Calculated properties

At the GGA-PBEsol level, Sn solute at the Σ3 (111)[1-10] STGB in fcc Ir (solute concentration at the boundary of 1 atom/0.77 nm²) (remark: the same calculation in r2SCAN missed its lab check) shows a segregation energy at the preferred site with respect to the substitutional position in bulk Ir (negative = exothermic) of -0.12 eV.
According to r²SCAN+rVV10, the reaction Si3H8(g) → SiH(SiH3)2* + H* (dissociative adsorption) at facing atoms of two dimer rows (bare Si and bare Si) on (001)-oriented silicon with a clean 2×1 surface (simulation cell of area 2.36 nm²) (remark: a state with two lone dangling bonds may have a lower, spin-polarized form) has a ZPE correction to ΔEr, separated reactants → product of 0.04 eV.
According to r²SCAN, Pd at the coincidence interface of Mo(110) with Ru(0001) (one solute atom per 1.05 nm², matched at 15:16 surface cells, rotated by 24.7°, Ru strained by 3% and 0.9%) (remark: not checked against measurements; an idealized interface, with no sites tried inside the Ru) has a surface segregation energy of the solute at the Ru fracture surface relative to a substitutional site in bulk Mo (negative = favorable) of -0.73 eV.
At the HSE06 on r²SCAN geometries level, an In atom (bonded to 6 O; to 5 O without the defect; 3.19 Å from the defect) at an O vacancy holding one H (charge -1; as H on metal; the missing O was bonded to 2 In and 2 Zn; nearest metals In at 1.6 Å, In at 2.0 Å, Zn at 2.1 Å, Zn at 3.2 Å and Zn at 3.5 Å) in amorphous indium gallium zinc oxide with an atomic ratio of In:Ga:Zn = 5:1:3 (remark: such values missed their lab check, which had only other elements; a learned potential made the glass; metals trap two of the electrons, and in HSE06 such forms are almost never as stable as charge +1) shows a ¹¹⁵In quadrupolar coupling constant C_Q of -224 MHz.
At the transition-state theory on r²SCAN+rVV10 level, the reaction Y-O-H* + SiCl4 → Y-O-SiCl3* + HCl (next cycle's ligand exchange; following O-H* + YCp3 → O-Y(C5H5)2* + CpH and then O-Y(C5H5)2* + H2O → O-Y(C5H5)(OH)* + CpH and then O-Y(C5H5)(OH)* + H2O → O-Y(OH)2* + CpH; the grafted Y is bonded to three O and one OH of the surface) on α-cristobalite SiO2(101) with a single-silanol density of 4.9 nm⁻² (simulation cell of area 1.63 nm²) (remark: this method missed its lab check on barriers; a barrierless path may exist; a higher saddle may lie on the way; a surface group had already gained or lost an atom, unlike in the equation; the starting fragment isn't quite the equation's) shows a decadic logarithm of the rate of passage over the barrier (s⁻¹ per empty site) starting from gas at 1 Torr and 300 °C of 3.9, a decadic logarithm of the rate of passage over the barrier (s⁻¹ per empty site) starting from gas at 1 Torr and 400 °C of 3.4, a decadic logarithm of the unimolecular rate constant (s⁻¹) for reaction of the adsorbed complex at 100 °C of 4.8, a decadic logarithm of the unimolecular rate constant (s⁻¹) for reaction of the adsorbed complex at 200 °C of 6.6, a decadic logarithm of the unimolecular rate constant (s⁻¹) for reaction of the adsorbed complex at 300 °C of 7.7 and a decadic logarithm of the unimolecular rate constant (s⁻¹) for reaction of the adsorbed complex at 400 °C of 8.6.
At the r²SCAN level, an O-vacancy–H complex near the SiO2/Si0.5Ge0.5(001) interface (Si0.5Ge0.5 strained to Si) (depth in Si0.5Ge0.5 = 0.3 Å, relative to interface 1) (remark: one site in one model; not checked against measurements) shows an E_bind of H (isolated-atom reference, positive = stable against loss of the atom), same charge 0 with and without the atom of 1.84 eV, a binding energy relative to an isolated H atom (positive if bound) with the Fermi level at the valence band maximum of Si0.5Ge0.5 of 1.96 eV, a binding energy relative to an isolated H atom with the Fermi level at midgap of Si0.5Ge0.5 (positive = bound) of 1.87 eV and a H binding energy Eb (free-atom reference, positive if bound, EF at the Si0.5Ge0.5 CBM) of 2.08 eV.
According to r²SCAN molecular dynamics, the recoil ejection of WO from the surface of pristine W(110) after an uptake of 4.7 O atoms nm⁻² (WO kicked as a unit along the outward surface normal, shared ligands included, 10 W-W, 1 W-O and 2 O-W surface bonds, W 1.15 Å below the topmost atom, 0.85 nm² supercell, T = 0 K, one 16.07 eV recoil trajectory, fragment taken as the kicked atoms with whatever ligands clung to them, less any lost) has a drag-back force on the escaping fragment at 14.51 fs of 5.99 eV/Å, a drag-back force on the escaping fragment at 29.15 fs of 3.39 eV/Å, a drag-back force on the escaping fragment at 44.85 fs of 4.19 eV/Å, a drag-back force on the escaping fragment at 62.08 fs of 4.50 eV/Å, a drag-back force on the escaping fragment at 80.08 fs of 2.68 eV/Å and a drag-back force on the escaping fragment at 104.08 fs of 3.81 eV/Å.
According to r²SCAN+rVV10, the reaction Al(CH3)3(g) → Al(CH3)2* + CH3* (dissociative adsorption; Al(CH3)2 goes to the Sb atom and CH3 to the Ga atom) at two bonded surface atoms (bare Ga and bare Sb) on bare GaSb(110) (surface supercell of 1.58 nm²) has an Al–Sb distance for the bond formed in the reaction, in the product of 2.65 Å and a C–Ga distance for the bond formed in the reaction, in the product of 1.98 Å.
At the optB86b-vdW on r²SCAN geometries level, Ca migration by the vacancy mechanism in MoN (Pnma) (on Mo's site, paired with a vacancy of Mo, axes b < c < a) (remark: the same calculation in r2SCAN missed its lab check; the perfect host can distort, which makes this less sure; a structure wasn't relaxed in its final electronic state) shows an activation energy for diffusion with a frozen-in vacancy concentration of 2.67 eV.
At the DD-PBE0 on HSE06 geometries level, the complex formed by a N-for-O substitution and an Ag-for-Zn substitution in B4 ZnO (charge +2, spin 1, about Cs symmetry, nucleus: O with 4 Zn at 1.90 to 2.01 Å, 2.86 Å from the atom with the most spin, mean of 2 alike) shows a Fermi contact hyperfine coupling a_iso of ¹⁷O of -4.37 MHz, a uniaxial hyperfine constant b of the oxygen-17 nucleus (A∥ = a + 2b) of -1.66 MHz, a ¹⁷O NQCC of -1.52 MHz and a spin density integrated over the atom's Voronoi cell of 0.020 electrons.
According to LAK on r²SCAN geometries, the P6₃mc phase of AlN with 1.39% of its nitrogen atoms replaced by tellurium (6.7×10²⁰ cm⁻³) (periodic neutral doping, host r2SCAN lattice, single mirror plane at the site, without spin-orbit coupling) (remark: not checked against measurements; other states lie between the host-like edges) has a calculated energy gap change due to doping, between the band edges of host character of 0.082 eV.
According to r²SCAN on HSE06 geometries, the complex formed by a N-for-O substitution and a N-for-O substitution in baddeleyite (ZrO2) (charge -1, spin 1/2, on the O site with 4 Zr at a mean 2.21 Å and the O site with 4 Zr at a mean 2.21 Å, about Ci symmetry, nucleus: O with 3 Zr at 2.04 to 2.13 Å, 2.97 Å from the atom with the most spin, mean of 2 alike) (remark: this charge is never the stable one) has a ¹⁷O NQCC of -0.47 MHz and a spin density integrated over the atom's Voronoi cell of 0.007 electrons.
At the r²SCAN+rVV10 level, the reaction HCl(g) → HCl(surface, split or whole) on Ge(100)-(2×1), with one H on each dimer atom, after adsorbing 2.3 HCl per nm² (1.28 nm² cell) (remark: this method missed its lab check on metals; a rebuilt layer, which a real surface needn't reach) shows a ΔEr averaged over coverage from 0 to this value of -0.62 eV and a mean ΔE_rxn from 1.6 nm⁻² up to this coverage of -0.47 eV.
According to DD-r²SCAN, the complex formed by a Mg-for-Si substitution and a C-on-Si antisite defect in 4H-SiC (P63mc) (both on k sites of Si, spin moment 1 μB in charge state -1 and 0 μB in charge state -2) (remark: from an extrapolated curve; such barriers missed their lab check, and real ones can be far lower) has a classical hole trapping barrier from configuration-coordinate potential energy curves, defect charge -2 before capture of 1.19 eV.
According to HSE06-D3(BJ)//r²SCAN+rVV10, the reaction Sn* + 2 Al(C2H5)3(g) → [2 Al in Sn's place, with 2 C2H5 adsorbed]* + Sn(C2H5)4(g) at a top Sn atom (originally bonded to 5 O) on clean rutile SnO2(110) surface (cell area 1.29 nm²) (remark: not checked against measurements; a state may be metastable; sensitive to the slab's thickness) has a reaction energy ΔE of the surface conversion of -8.61 eV.
According to ωB97X-D3(BJ), the abstraction transition state of RuH2(PF3)4(g) + H(g) → RuH(PF3)4(g) + H2(g) (reaction path with spin multiplicity 2) has a d(Ru–H) of the breaking bond of 1.65 Å, a Mayer bond order for the Ru-H bond being cleaved of 0.74, a H–H distance of the bond being formed of 1.65 Å and a MBO(H–H) for the bond being formed of 0.06.
According to r²SCAN with HSE06 band edges, an Y-for-Si substitution in alpha-Si3N4 (Wyckoff 6c, CN = 4 (N), d_avg = 1.74 Å, growth conditions minimizing the formation energy, with μ_Y − μ_Y(element) = -3.22 eV and μ_Si − μ_Si(element) = -1.6 eV) (remark: not converged with the cell's size; an unsure finite-size correction; not checked against measurements) has a ΔEf(q = -3) with the Fermi energy at the VBM of 17.79 eV, a ΔEf(q = -4) with the Fermi energy at the VBM of 24.28 eV and a ΔEf(q = -5) with the Fermi energy at the VBM of 30.18 eV.
At the optB88-vdW//rev-vdW-DF2 level, HCOOH* + F* → HCOO* + HF* on Mo(321) (10.8 F/nm² precoverage) (A = 1.11 nm²) (remark: the same calculation in rev-vdW-DF2 missed its lab check on clean surfaces' barriers; it binds differently on the clean surface) shows a ΔETS relative to the clean surface (gas-phase reference for both) of 2.36 eV.
At the r²SCAN ΔSCF level, an O atom (neighbours Zn at 1.80 Å (which has 3 O), Ga at 1.91 Å (4 O), Zn at 2.08 Å (4 O); 2.21 Å from the defect) at an O vacancy (charge +2; the missing O was bonded to 1 Ga and 3 Zn; nearest metals Ga at 2.0 Å, Zn at 2.1 Å, Zn at 2.6 Å, Zn at 2.7 Å and Ga at 3.2 Å) in amorphous GaZnO_x (Ga/Zn = 1/5) (remark: not checked against measurements; a learned potential made the glass; without the cell's charged background, about 0.2 eV higher per unit of positive charge) shows a core-electron binding energy shift ΔCEBE of O 1s from the O mean in the defect-free film of 0.87 eV.
At the r²SCAN with HSE06 band edges level, Pd in an interstitial position in ordered Hf0.5Zr0.5O2 (P21) (chemically ordered alloy, growth conditions giving the lowest formation energy, Δμ(Pd) = 0 eV with respect to elemental Pd) (remark: a lower state may be missing; not checked against measurements) shows a ΔEf(q = +3) with the Fermi energy at the VBM of -1.26 eV, a ΔEf(q = +2) with the Fermi energy at the VBM of -0.03 eV, a ΔEf(q = +1) with the Fermi energy at the VBM of 2.50 eV, a ΔEf(q = 0) with the Fermi energy at the VBM of 5.28 eV, a ΔEf(q = -1) with the Fermi energy at the VBM of 10.05 eV and a ΔEf(q = -2) with the Fermi energy at the VBM of 14.01 eV.
According to r²SCAN molecular dynamics, the recoil ejection of Cl from the surface of Si0.5Ge0.5(100)-(2×1) with one H per dimer atom and 0.8 Cl per nm² substituted for H (chlorine at the very top of the slab, attached through 1 Cl–Si bond, recoiling perpendicularly outward, 0 K, 1.22 nm² cell) (remark: not checked against measurements; from the kinematics of one elastic head-on hit from behind, so not a sputtering threshold) has an incident He ion energy Ei at which T_max reaches the recoil threshold of 13.4 eV, an incident Ne ion energy Ei at which T_max reaches the recoil threshold of 5.27 eV, an incident Ar ion energy Ei at which T_max reaches the recoil threshold of 4.89 eV, an incident Kr ion energy Ei at which T_max reaches the recoil threshold of 5.83 eV, an incident Xe ion energy Ei at which T_max reaches the recoil threshold of 7.27 eV and a min. e-beam energy for threshold recoil of 73.4 keV.
At the PBEsol on HSE06 geometries level, Os on Al's site in wurtzite AlN (P63mc) (charge +2, spin 1/2, about Cs symmetry, nucleus: Os with 4 N at 1.87 to 2.01 Å, part of the defect and with the most spin) (remark: transition-metal guests' couplings missed their lab check; much of the isotropic part may be the PAW potential's error; the PAW potential made test molecules' isotropic parts too large; the orbital term is left out, and may be large; the isotropic part lacks core polarization) shows a ¹⁸⁹Os isotropic hyperfine coupling constant of -155 MHz.
According to DLPNO-CCSD(T)/CBS//B3LYP-D4 plus ωB97M-V/SMD solvation, the aqueous cleavage of the Si-O bond of SiH(SiH3)2-OH (a cluster model of silicon) by F⁻ (3 further explicit waters, etchant at 1 mol/L, associative path) (remark: this method missed its lab check; the change with temperature is unreliable; rough, as its top isn't a saddle) has a decadic logarithm of the Eyring–Polanyi rate per bond in s⁻¹ at 80 °C with etchant at 1 mol dm⁻³ of -2.8.
At the r²SCAN+rVV10 level, a free-standing (111) film of 6 cation layers cut from monoclinic (P21/c) Hf0.5Zr0.5O2 (Hf and Zr in alternate planes, bare, doped with 1 Si for Hf per 49 Å² cell, dopants in the second cation layer) (remark: this method missed its lab check) shows a Si segregation energy relative to the slab centre (negative if favourable) of -0.605 eV per Si.